Calculated properties

gaseous Ti(MeCp)Br3, name: tribromo(methylcyclopentadienyl)titanium by B2GP-PLYP-D3(BJ)//ωB97X-D3(BJ) (remark: not checked against measurements) -> first vertical ionization energy 9.06 eV, adiabatic ionisation energy 8.79 eV, EA_vert 1.48 eV, adiabatic electron affinity (AEA) 1.93 eV, VDE (anion) 2.14 eV
gaseous GeH(OH)3, name: trihydroxygermane by B2GP-PLYP-D3(BJ)//ωB97X-D3(BJ) (remark: not checked against measurements) -> first vertical ionization energy 11.68 eV, adiabatic ionisation energy 10.76 eV
gaseous SiI4, name: silicon tetraiodide by ωB97M-V//ωB97X-D3(BJ) -> first vertical ionization energy 9.49 eV
gaseous Ni(CO)3(CNMe), name: tricarbonyl(methyl isocyanide)nickel by PBE0-D3(BJ)//ωB97X-D3(BJ) (remark: not checked against measurements; the double hybrid and the other functionals disagree) -> first vertical ionization energy 7.59 eV, adiabatic ionisation energy 7.13 eV